Calculated properties

At the rev-vdW-DF2 level, a 180°-twisted ZrSe₂ bilayer shifted halfway from AbC AcB to AbC BaC stacking (layers pressed together at 1 GPa, registry given from bottom to top, anions as capital letters) (remark: not checked against measurements; sensitive to the choice of valence shells) shows a ΔE (ΔH) relative to AbC AcB stacking of 19.18 meV per unit cell and a distance from the top atomic plane of the lower layer to the bottom atomic plane of the upper layer of 3.016 Å. According to HSE06-D3(BJ) on r2SCAN+rVV10 geometries, double-layer PtSe₂ with a 180° interlayer rotation and atomic planes stacked AbC CbA from bottom to top (layers pressed together at 8 GPa, registry given from bottom to top, anions as capital letters) (remark: not checked against measurements; sensitive to the layer spacing, which this method didn't relax) has a ΔE (ΔH) relative to AbC AcB stacking of 720.86 meV per unit cell. At the r2SCAN+rVV10 level, an antiparallel bilayer of SnSe2 with its upper layer shifted 5/12 of the cell's long diagonal from AbC CbA stacking (under a vertical pressure of 8 GPa, sites lettered from the bottom, anions in capitals, AbC AcB is at 1/3) (remark: not checked against measurements) shows a ΔE (ΔH) relative to AbC AcB stacking of 50.04 meV per unit cell, a distance from the top atomic plane of the lower layer to the bottom atomic plane of the upper layer of 2.456 Å and a Δφ (electrostatic potential in vacuum, above minus below) of 67.9 mV.